Task: estimate the r²SCAN result for Sb2SeSI2 (Pmn21) (remark: doubtful: it includes the strain energy of another functional's geometry).
Answer: ΔE_mix vs. P21/m SbSI and P21/m SbSeI 2.365 meV atom⁻¹